Computed values

r2SCAN predicts that YTiO₃I [C2/m, monoclinic] has a crystal density of 4.37 g/cc, an energy relative to the most stable decomposition products of 10 meV per atom and a cohesive energy of 6.24 eV atom⁻¹.
r2SCAN gives CdAlCl₄ (cadmium aluminum chloride) [P1̄, triclinic] a formation energy of -1.5 eV atom⁻¹.
r2SCAN gives the (010) surface plane of Y-Ru-Al compound Y₂Ru₂Al [Cmmm, orthorhombic] a work function Φ of 4.1 eV.
HSE06 gives CeHfN₂ (cerium hafnium nitride) [R3̄m, rhombohedral] a formation energy of -1.7 eV atom⁻¹.